First-principles data

Calculations on half-Heusler ScAuSn in F-43m (-1% uniaxial strain along [001]) with DFT (PBEsol) (remark: doubtful: the gap is so narrow that the bands may be crossed or inverted) yield a calculated smallest direct gap of 1.340 eV.